Calculated properties

With RPBE//rev-vdW-DF2, we obtain for the reaction RhCp(CO)* → Rh(Cp)* + CO* on Rh(100) (remark: a ligand is bound by another atom than usual; an adsorbate's ring lies on the surface, and has nearly left its metal) a forward barrier E_a,fwd, referenced to the adsorbed reactant of 0.00 eV.